## Cs2NaTiCl6 [Fm-3m], (110) surface, 10.9 Å film
HSE06 hybrid DFT results
calculated E_g: 2.32 eV

## AgInS2 [C2/m, monoclinic]
WC results
calculated E_g: 0.91 eV
measured: AgInS2 (chalcopyrite, I-42d): band gap 1.9 eV (298 K, low-temperature form)

## MgSn2As2 [R-3m, rhombohedral], (11-20)-oriented surface, 6.1 Å slab
HSE06 hybrid DFT results
calculated E_g: 0.88 eV

## Zr2AlC [R-3m, rhombohedral], (11-20)-oriented surface, 9.9 Å slab
HSE06 hybrid DFT results
calculated E_g: 0.00 eV

## TaNbW4Mo10 [P4/mmm, tetragonal]
TM results
calculated E_g: 0.00 eV

## CsRbSrSe2O8 [R3m, rhombohedral]
HSE06 hybrid DFT results
calculated E_g: 6.08 eV

## Ca2MgO3 [Immm, orthorhombic], (001)-oriented surface, 19.5 Å slab
HSE06 hybrid DFT results
calculated E_g: 3.12 eV

## HfO2 [P42/nmc]
optB88-vdW results
calculated E_g: 4.85 eV
measured: HfO2 (amorphous): band gap 5.7 eV (electron energy loss spectroscopy)